Computed values

* rhombohedral rhenium chloride (ReCl6) in R-3: WC mean density of states in a window of roughly ±0.2 eV centred on EF 0.622 states/eV per atom, electron spin polarization in an energy window around EF 70.02 %, largest local spin magnetic moment μ_spin 0.707 Bohr magnetons
* trigonal hafnium niobium nitride (Hf2NbN3) in P-3m1: PBEsol formation enthalpy -1.72 eV atom⁻¹
* monoclinic Au3CuSn4 intermetallic in P2/m, -3% strain along [001], no Poisson relaxation: r2SCAN ⟨dNN⟩ 2.727 Å, shortest Sn–neighbor distance in the first coordination shell 2.724 Å, longest Sn–neighbour distance in the first coordination sphere 2.938 Å
* orthorhombic barium lead ruthenium oxide (BaPbRu2O6) in Imm2: PBE formation enthalpy -1.35 eV atom⁻¹
* 1T-HfSe2: LDA volume 23.2 Å3/atom
* orthorhombic barium strontium zirconium oxide (BaSrZr2O6) in Pmm2, under biaxial strain of +1.5% in the (001) plane, other dimensions fixed: PBE conduction-band effective mass 0.59 m₀
* orthorhombic PdCuAuSn intermetallic in Pmm2, under biaxial strain of -3.6% in the (100) plane, other dimensions fixed: r²SCAN+rVV10 mean density of states in a window of roughly ±0.2 eV centred on EF 0.310 states/eV per atom
* NbPtSi in F-43m: PBE B0 177 GPa
* HfSi2N4 in Pm, -1% uniaxial strain along [010]: PET-OMat-S (machine-learned potential) strain energy per atom 1.164 meV per atom, uniaxial stress (tension positive) -3.241 GPa
* orthorhombic In2Ga2SeTe3 in Fmm2, under biaxial strain of +2.4% in the (001) plane, other dimensions fixed: r²SCAN+rVV10 computed minimum vertical band gap 0.192 eV
* Mo2GaC MAX phase in P63/mmc, -2.4% uniaxial strain along [1-100]: PBEsol mean density of states in a window of roughly ±0.2 eV centred on EF 0.544 states/eV per atom, strain energy per atom 4.981 meV per atom, uniaxial stress (tension positive) -5.364 GPa
* wurtzite Si0.5Ge0.5 in P6_3mc: PET-MAD-S 1.6 (machine-learned potential) volume 21.4 Å3/atom
* WCu in Pmma: LDA mean density of states in a window of roughly ±0.2 eV centred on EF 0.607 states/eV per atom, Fermi velocity averaged over the Fermi surface 4.603 10⁵ m/s
* indium antimonide (InSb), using the GaSb cell parameters: PBEsol GH 16.72 GPa, modulus of elasticity (Hill average) 47.53 GPa, elastic modulus C11 113.4 GPa, elastic modulus C12 93.58 GPa, elastic modulus C44 23.75 GPa; vs expt.: unstrained InSb (zincblende, F-43m): shear modulus = 24.2 GPa (isotropic polycrystal average), Young's modulus = 61.9 GPa (isotropic polycrystal average)
* Sb2FeGaO6 in R3, -3% biaxial strain in the (0001) plane: WC computed band gap Eg 0.71 eV
* rhombohedral ordered Cd0.5Zn0.5S in R3m: HSE06@PBE computed band gap Eg 2.21 eV